{"compound": "non-crystalline TiO₂ with 4.1 surface OH groups per square nanometer", "system": "MoO2Cl2 adsorbed on a full inhibitor layer of trimethoxy(propyl)silane (bound by Si(nPr)(OMe)3 + H* → SiC5H13O2* + CH4O; 2.0 per nm²), less one molecule per cell,, 1.46 nm² cell", "method": "rev-vdW-DF2//r2SCAN+rVV10", "remark": "not checked against measurements; one patch of a glass that a learned potential made", "molecular E_ads, negative for exothermic adsorption [eV]": -0.96}
{"compound": "diamond cubic silicon", "space_group": "#227", "system": "substitutional Ta dopant (Ta_Si), charge 0, spin 1/2, about D2d symmetry, nucleus: Ta with 4 Si at 2.51 Å, part of the defect and with the most spin", "method": "PBEsol on HSE06 geometries", "remark": "transition-metal guests' couplings missed their lab check; the orbital term is left out, and may be large; the isotropic part lacks core polarization", "tantalum-181 axial hyperfine constant (A∥ − a)/2 [MHz]": -34.8}
{"compound": "single Nb atom adsorbed on a two-monolayer pseudomorphic Nb film on Ta(110)", "method": "transition-state theory on r2SCAN+rVV10", "remark": "not checked against measurements; functionals disagree on its spin; the added element's arrangement is assumed", "Γ_hop per path in the easiest direction at 25 °C [s⁻¹]": 1.7e+08, "Γ_hop per path in the easiest direction at 100 °C [s⁻¹]": 1.1e+09, "Γ_hop per path in the easiest direction at 250 °C [s⁻¹]": 8.9e+09, "Γ_hop per path in the easiest direction at 400 °C [s⁻¹]": 2.9e+10}
{"compound": "surface reaction MoO₂Cl₂_ads → MoO₂Cl_ads + Cl_ads on Mo(110) with 5.3 × 10¹⁴ cm⁻² of preadsorbed Cl", "system": "1.12 nm² cell", "method": "harmonic transition-state theory on rev-vdW-DF2", "remark": "this method missed its lab check on clean surfaces' barriers; the layer rearranges into a higher form than its reference, and a lower one may exist; an adsorbed state may be short-lived; it may split as it lands; may be too fast, as any rise to the separated fragments isn't counted", "log₁₀ of the forward rate constant k_f (s⁻¹) at 200 °C": 10.8, "log₁₀ of the forward rate constant k_f (s⁻¹) at 300 °C": 11.1, "log₁₀ of the forward rate constant k_f (s⁻¹) at 400 °C": 11.4}
{"compound": "one Ru atom on free-standing pristine monolayer 1H-MoS2", "system": "where it lands, in a periodic sheet of 81 atoms", "method": "HSE06+rVV10 on r2SCAN+rVV10 geometries", "energy of the highest occupied state referenced to the atom-side vacuum level [eV]": -5.48, "E_LUMO − E_vac (atom side) [eV]": -4.22}
{"compound": "amorphous InGaZnO4 of low density (5.24 g/cm³)", "system": "Zn atom (bonded to 4 O; 3.37 Å from the defect) at an O vacancy holding one H (charge +1; as H on metal; the missing O was bonded to 2 Ga and 1 Zn; nearest metals Ga at 1.7 Å, Ga at 1.8 Å, Zn at 3.4 Å, Ga at 3.9 Å and In at 3.9 Å)", "method": "HSE06 on r2SCAN geometries", "remark": "such values missed their lab check; a learned potential made the glass", "electric quadrupole interaction constant C_Q(⁶⁷Zn) [MHz]": 23.0}
{"compound": "the gas-phase dissociative ionization e⁻ + Al(OH) → Al + OH⁺ + 2 e⁻", "method": "PBE0-D3(BJ)//ωB97X-D3(BJ)", "remark": "not checked against measurements", "0 K thermochemical limit for the reaction [eV]": 18.35}
{"compound": "tetragonal WSi₂ (tungsten disilicide)", "space_group": "#139", "system": "C11b structure, in tension along [101], other stresses relaxed", "method": "GGA-PBEsol", "remark": "the same calculation in r2SCAN missed its lab check; in r2SCAN an instability sets in before the peak", "ideal strength in tension (first peak of the true stress vs. strain curve) [GPa]": 37.4}
{"compound": "non-crystalline Al₂O₃ carrying 7.2 OH per nm² of surface", "system": "surface O atom (bonded to 3 Al; accepting an H bond from O; 2.9 Å below the adsorbate-free surface's top heavy atom) beside intact adsorbed SiCl2, coverage 0.90 per nm²", "method": "PBEsol ΔSCF on r2SCAN+rVV10 geometries", "remark": "its lab check passed, but had no case like this; one small patch, and a learned potential made the glass; the surface is metastable, as it has a lower form; at best metastable, as a reacted form is lower; a bond of the surface opens", "O 1s binding energy (referenced to the vacuum level of the adsorbate-free surface, calibrated to one measured line) [eV]": 535.99, "XPS chemical shift of O 1s from the substrate component [eV]": -0.05}
{"compound": "bare Cu(111) slab", "system": "tetrakis(dimethylamido)hafnium adsorbed on a full inhibitor layer of CF3COOH (bound by CF3COOH → C2O2F3* + ½ H2; 6.1 per nm²), less one molecule per cell,, 1.48 nm² cell", "method": "optB88-vdW//r2SCAN+rVV10", "remark": "not checked against measurements", "molecular E_ads, negative for exothermic adsorption [eV]": -1.37}
{"compound": "H/Si(001)-(2×1)", "system": "reaction H* + H* → H2(g) (recombinative desorption) at neighbouring atoms of two dimers in one row (Ge-H and Ge-H), 2.36 nm² cell", "method": "transition-state theory on HSE06-D3(BJ)//r2SCAN+rVV10", "remark": "r2SCAN+rVV10 missed its lab check on barriers", "decadic logarithm of the kinetic constant for passing over the barrier, k in s⁻¹, at 400 °C": 1.4, "decadic logarithm of the kinetic constant for passing over the barrier, k in s⁻¹, at 600 °C": 4.4, "decadic logarithm of the kinetic constant for passing over the barrier, k in s⁻¹, at 800 °C": 6.2, "decadic logarithm of the kinetic constant for passing over the barrier, k in s⁻¹, at 1000 °C": 7.5}
{"compound": "Mn at the Σ5 (001) twist grain boundary in fcc Ir", "system": "one solute atom per 0.74 nm²", "method": "RPBE", "remark": "only its sign in r2SCAN was checked against measurements", "Rice-Wang change in work of separation per solute atom, solute left in its as-cleaved position (negative if embrittling) [eV]": -0.02}
{"compound": "a-In–Ga–Zn–O with cation ratio In:Ga:Zn = 1:1:4", "system": "H atom (neighbours Ga at 1.73 Å (which has 3 O), Zn at 1.73 Å (3 O), Zn at 1.96 Å (3 O); nearest O at 2.75 and 2.84 Å) at an O vacancy holding two H (charge 0; as two H on metals; the missing O was bonded to 1 Ga and 2 Zn; nearest metals Zn at 1.8 Å, Zn at 1.9 Å, Ga at 2.4 Å, Zn at 3.3 Å and Ga at 3.3 Å)", "method": "LAK on r2SCAN geometries", "remark": "such values missed their lab check, which had only other elements; a learned potential made the glass", "nuclear quadrupole coupling constant C_Q of ²H [MHz]": -0.045, "η (EFG)": 0.59}
{"compound": "ZnF2(110) with one added ZnF2 unit", "system": "reaction Zn(CH3)* + F* + Al(CH3)3(g) → Zn(CH3)2* + AlF(CH3)2(g) at the added Zn atom (originally bonded to 5 F), 1.65 nm² cell", "method": "RPBE//r2SCAN+rVV10", "remark": "not checked against measurements; a state may be metastable", "reaction energy of the ligand's uptake [eV]": 0.32}
{"compound": "clean monoclinic HfO₂(1̄11) surface", "system": "Si atom (bonded to 4 Cl, and to O of the surface) of intact adsorbed SiCl4, coverage 0.76 per nm²", "method": "PBEsol ΔSCF on r2SCAN+rVV10 geometries", "remark": "not checked against measurements; at best metastable, as a reacted form is lower", "Si 2p3/2 chemical shift referenced to the silicon atom bonded to 4 Cl in the free SiCl₄ molecule [eV]": -1.88}
{"compound": "bare m-ZrO₂(1̄11) surface", "system": "ordered monolayer of the alcohol C12H26O (R-OH → RO* + H*, R = dodecyl, H* on a surface anion), 2.25 molecules per nm², 1 per cell", "method": "optB88-vdW on rev-vdW-DF2 geometries", "remark": "this kind of calculation missed its lab check; such changes were mostly too negative", "work function shift ΔΦ on coating (vacuum-level step, excluding band bending) [eV]": -0.55}